Q: What does r²SCAN on HSE06 geometries give for In on Hf's site in HfO2 [Pca21] (charge 0, spin 1/2, about C1 symmetry, nucleus: Hf with 7 O at 2.04 to 2.22 Å, 2.04 Å from the atom with the most spin) (remark: a lower, rearranged state exists; the electron may be partly the host's own; the isotropic part lacks core polarization)?
A: The isotropic component of the ¹⁷⁷Hf hyperfine tensor is -22.8 MHz and the ¹⁷⁷Hf anisotropic hyperfine parameter b (A∥ = a + 2b) is 0.56 MHz.